1. silver tetracyanoborate [#215], -1.6% [001] uniaxial strain: DFT-r2SCAN (remark: doubtful) hole eff. mass (directional harmonic avg.) 4.537 mₑ
2. C12H12Cl4N2Pd [#2]: HISS (remark: doubtful) hole eff. mass (directional harmonic avg.) 2.487 mₑ